compound & space group & case & functional & remark & result \\
\hline
K4MgCdO4 & I222 & - & r2SCAN & - & ΔH$_{f}$ -1.6 eV per atom \\
TiN: the TiN(001) surface with 1 N and 4 O added, structure 96cb8f & - & - & r2SCAN & - & total energy change from the initial state -8.43 eV \\
thallium hexachlorostannate (Tl$_{2}$SnCl$_{6}$) & #225 & (111) surface plane, against: GaAs & r2SCAN+rVV10 & - & IP from the functional used for the slab 7.55 eV; EA (slab functional) 4.75 eV \\
BaSi$_{2}$P$_{2}$ON$_{6}$ & #31 & - & HSE06 & - & computed band gap 6.0 eV \\
AlN: AlN with 1 O and 2 Si added, and 2 Al removed, in charge state −2, structure 1dd866 & - & - & our DFT code (PBEsol) & - & total energy change from the initial state -1.72 eV \\
SnNi$_{2}$Li & #225 & (110) surface plane, no spin & r2SCAN+rVV10 & - & surface energy γ 1.3 J m⁻² \\
PdHf$_{2}$ & #139 & - & r2SCAN & - & computed band gap 0.0 eV \\
Li$_{2}$CsF$_{3}$ & #36 & - & r2SCAN & - & self-trapping energy of the hole polaron 1.50 eV; single-particle level of the hole polaron measured from the VBM 4.49 eV \\
ordered Ni$_{2}$Ge$_{0.5}$Si$_{0.5}$ & #31 & - & r2SCAN & - & volume per atom 11 Å³ per atom \\
Pb3S2F2 & R-3m & - & r2SCAN+rVV10 & - & net magnetization 0.0 μB/atom \\
GaN incorporating 15% AlN and 10^16.2 magnesium atoms per cm³, grown at 1050 °C with anion share 0.9 under a hydrogen pressure of 10^−2 bar and subsequently heat-treated at 800 °C & - & - & VASP (PBEsol) & hydrogen from H2 or its compound with the anion, whichever gives it the lower chemical potential & thermal ionisation energy of the acceptor 0.223 eV \\
Si: silicon with 1 As and 1 B added, and 1 Si removed, in charge state +1, structure 64b2b4 & - & - & our DFT code (PBEsol) & - & total energy change from the initial state -0.18 eV \\
Y$_{2}$GeI$_{2}$ & #166 & - & r2SCAN+rVV10 & - & computed band gap 0.4 eV \\
ThBrCl & #164 & - & r2SCAN+rVV10 & - & ΔH$_{f}$ -1.9 eV per atom \\
ZrO2: monoclinic ZrO2 with 1 C and 1 Y added, and 1 Zr removed, in charge state −1, structure 15412d & - & - & our DFT code (PBEsol) & - & total energy change from the initial state 0.01 eV \\
ATO-type SiO2 at 355 K and 4 bar & - & 20% Xe in Kr, emptied to 0.02 bar & VASP (PBE-TS) & - & adsorption working capacity 0.604 mmol/g; fraction released 59.9 % \\
Cu$_{3}$I$_{2}$Cl & #14 & - & r2SCAN+rVV10 & - & ΔH$_{f}$ -0.3 eV per atom \\
ZrMg$_{2}$Sm & #225 & - & r2SCAN & 4f moments left out & largest atom-resolved magnetic moment 0.79 μ_B; saturation magnetization 0.00 T; unsigned degree of spin polarisation at E$_{F}$ 0.0 %; FM stabilisation energy against the most favourable competing order -34 meV per magnetic atom \\
Si_(1−x)Ge_x (x = 39%) doped with 10^19.84 cm⁻³ Ga and grown at 880 °C & - & - & VASP (PBEsol with hybrid band edges) & in holes, at the solubility limit & log10 of the doping limit per cubic centimeter 20.05 \\
sodium tetrafluoroaluminate (NaAlF$_{4}$) & #63 & element: Na, temperature: 600, vacancies: 2 & PET-MAD corrected by r2SCAN, by classical dynamics & perhaps an upper limit & log10 of the Na tracer diffusion coefficient (or its upper bound) at 600 K with 2% Na vacancies, from MD with a DFT-corrected potential -6.67 cm²/s \\
SnO:Na ([Na] = 10^19.7 cm⁻³, growth temperature 270 °C, anion share 1) & - & - & our DFT code (r2SCAN) & an upper limit & log10 of the compensating charge density in cm⁻³ 12 \\
CsLi$_{2}$O$_{3}$H$_{3}$ & #11 & - & HSE06 & - & computed band gap 6.2 eV \\
Gd$_{2}$CCl & #166 & - & r2SCAN & - & ΔH$_{f}$ -1.3 eV per atom \\
Pt3Cd & Pmma & - & PBE & - & crystallographic density D$_{x}$ 17.64 g/cc; energy above the lowest-energy combination of other phases 19 meV/atom; cohesive energy 4.51 eV per atom; density of states at the Fermi level 0.94 per eV per atom \\
SnPbO$_{2}$ & #99 & - & r2SCAN+rVV10 & - & volume per atom 18 Å³ per atom \\
BAs:Be ([Be] = 10^18.8 cm⁻³, growth temperature 900 °C, anion share 1) & - & - & HSE (25% exact exchange, 33% in cubic BN) defect energies in mass action & - & log10 of the hole concentration in cm⁻³ 18.80; supersaturation in energy terms -0.0803 eV \\
TaTiC$_{2}$ & #166 & (10$\bar{1}$4) surface plane & PET-MAD, on a structure that it relaxed and DFT didn't & - & E$_{ads}$(Cl) (MLIP relaxation and energy) -1.10 eV; MLIP adsorption energy of OH (MLIP-relaxed structure) -0.57 eV; ΔE$_{ads}$(Cl) − ΔE$_{ads}$(OH) (MLIP energies, MLIP-relaxed geometry) -0.53 eV \\
CuTaO3 & R-3c & (10-14) surface & r2SCAN+rVV10 & - & depth of the valence band maximum below the vacuum level in semilocal DFT 5.17 eV; electron affinity χ from a semilocal functional 4.27 eV \\
PtYb & #221 & - & r2SCAN+rVV10 & - & net magnetization 0.2 μB/atom \\
AlInCdTe$_{4}$ & #82 & - & HSE06+D3 & - & ΔH$_{f}$ -0.5 eV per atom \\
dilute solid solution of germanium in copper held at 550 °C and +0.4 GPa & - & - & our DFT code (LDA) & positive pressure is hydrostatic tension & E$_{bind}$(sol–vac) 0.316 eV; energy barrier for exchange 0.520 eV; log₁₀ D$_{solute}$ (cm²/s) -13.61 \\
AlSb with 28% GaSb, doped with 10^19.35 cm⁻³ Zn, grown at 700 °C with anion share 0.4 and 10^−1 bar of hydrogen, annealed at 450 °C & - & - & HSE (33% exact exchange) defect energies in mass action & in holes, at the solubility limit & log10 of the doping limit per cubic centimeter 19.96 \\